First-principles data

PET-MAD-S 1.6 (machine-learned potential) predicts that Al₃Ga₄NSb₆ [R3m] has a volume of 26.4 Å³/atom.